Computed values

[HSE] Y4Ir2Pd (R-3m): density of states within about 0.2 eV of the Fermi level = 0.414 states/eV per atom
[vdW-DF-cx] CaPd4Al6 (P-6m2): density of states within about 0.4 eV of the Fermi level = 0.349 states/eV per atom
[rVV10] ZrPtSSe3 (Cm), sheet, 1 layer: mean electron effective mass = 0.41 m_e
[HSE] Ga2Al3P3Sb2 (Imm2, #44), (100) surface plane, 8.1 Å film: theoretical smallest direct gap = 1.741 eV